Simulation summary

Crystal; Symmetry; System; lab value; Functional; Remark; Result
AgHg₂InS₄; I-42m, tetragonal; +1% axial strain in the [001] direction; -; GGA-PBEsol; -; "strain-induced change in total energy 0.194 meV atom⁻¹; tension-positive uniaxial stress 0.255 GPa"
Ga₄Al₂AsSb₅; P3m1, trigonal; -; -; SevenNet-0 (machine-learned potential); -; "C44 16.17 GPa; ν_H 0.325; theoretical Vickers hardness (H_v, empirical model) 2.694 GPa; longitudinal wave speed c_L in a polycrystal 3.775 km s⁻¹; polycrystalline transverse sound velocity 1.921 km s⁻¹; elastic Debye temperature θ_D 208.4 K"
tetragonal KN3; I4/mcm; -2% uniaxial strain along [100]; unstrained KN3 (I4/mcm): electronic permittivity 2.3; GGA-PBEsol; -; "lowest Γ-point phonon frequency excluding acoustic modes (imaginary reported as negative) 94.48 cm⁻¹; mean high-frequency relative permittivity 2.615; polarization-averaged long-wavelength refractive index 1.617"
RuCo₃Ni₂; P3m1, trigonal; -; -; r²SCAN; without LO-TO splitting; highest Γ-point phonon frequency 299 cm⁻¹
YLu₃Co₄C₄; I-42m, tetragonal; -; -; GGA-PBEsol; -; "E_mix (ref. YCoC and LuCoC, both P42/mmc) 1.100 meV atom⁻¹; ν_H 0.309; longitudinal wave speed c_L in a polycrystal 5.286 km s⁻¹; polycrystalline transverse sound velocity 2.778 km s⁻¹; elastic Debye temperature θ_D 384.4 K"
TiSeTe; P-3m1, trigonal; -; -; rVV10; without LO-TO splitting; highest Γ-point phonon frequency 285 cm⁻¹
AgZnGaS₃; Cm, monoclinic; -; -; r2SCAN+D4; doubtful: it includes the strain energy of another functional's geometry; ΔE_f -0.77 eV per atom
In₂Se; P-3m1, trigonal; (11-20) biaxial strain, ε = -1%; -; GGA-PBEsol; -; "density of states within about 0.2 eV of the Fermi energy 0.312 states/eV per atom; mean Fermi speed 9.127 10⁵ m/s; strain-induced change in total energy 1.306 meV atom⁻¹; average of the two in-plane principal stresses (tension taken as positive) -0.786 GPa"
NaLiZrF₆; P312, trigonal; -; -; GGA-PBEsol; -; ΔE_f -3.37 eV per atom
Ti2W3CN4; P3m1; -; -; PBEsol+DMFT; -; calculated energy band gap 0.00 eV
CsRbSc2O4; P-6m2; -; -; MACE-MPA-0 (machine-learned potential); -; "C44 32.39 GPa; ν_H 0.267; longitudinal wave speed c_L in a polycrystal 5.826 km s⁻¹; polycrystalline transverse sound velocity 3.283 km s⁻¹; elastic Debye temperature θ_D 432.7 K"
Lu₄N₂Te₂Se; C2/m, monoclinic; -; -; GGA-PBEsol; -; incompressibility 69 GPa